Calculated properties

- La3CSb [P63/mmc], (10-10) surface, 18.1 Å film: PBEsol N(E) within ~0.2 eV of E$_F$ 0.985 states/eV per atom